Calculated properties

AlH2F adsorbed on Al/Rh-terminated RhAl(110) by rev-vdW-DF2 => d_min(Al–Rh), adsorbate Al to surface Rh 2.41 Å, shortest bond between an Al atom of the adsorbate and an Al atom of the surface 2.93 Å, d_min(H–Rh), adsorbate H to surface Rh 1.65 Å, aluminum–fluorine bond length in the adsorbate 1.65 Å, aluminum–hydrogen bond length in the adsorbate 2.02 Å
AlF(ads) on Rh(211) by rev-vdW-DF2 => d_min(Al–Rh), adsorbate Al to surface Rh 2.54 Å, aluminum–fluorine bond length in the adsorbate 1.67 Å